DFT results

compound & symmetry & case & theory & net magnetic moment [μB/atom] \\
\hline
FeNiN & P4/mmm & +1.5% biaxial strain in the (001) plane, other dimensions held & DFT-PBE & 0.83 \\
tetragonal HCrO$_{2}$ & I4/m, No. 87 & - & DFT (LDA) & 0.72 \\